Calculated properties

Calculations on Sc2In2Al3N7 in R3m with SevenNet-0 (machine-learned potential) yield a formation enthalpy of -0.9 eV per atom.
Calculations on ordered Hf0.5Ti0.5Ge0.5Si1.5 in C2 with PET-MAD-S 1.6 (machine-learned potential) yield a formation enthalpy of -0.4 eV per atom.
Calculations on CuCl in P4_2/ncm with PET-MAD-S 1.6+D3(BJ) (machine-learned potential) yield a formation enthalpy of -0.5 eV per atom. Experiment gives CuCl (zincblende, F-43m) a formation enthalpy of -134.7 kJ/mol (298 K).
Calculations on Li2PdSe2 in Immm with r²SCAN yield a formation enthalpy of -0.9 eV per atom.
Calculations on AgBF4 in Cmcm with PET-MAD-S 1.6 (machine-learned potential) yield a formation enthalpy of -2.5 eV per atom.
With MACE-MPA-0 (machine-learned potential), we obtain for NiAs-type TiAs a formation enthalpy of -0.9 eV per atom.
Calculations on InScAl2O6 in P2_1/c with PBE yield a formation enthalpy of -2.6 eV per atom.
With PBEsol, we obtain for TiNb5CN5 in P4mm a formation enthalpy of -1.2 eV per atom.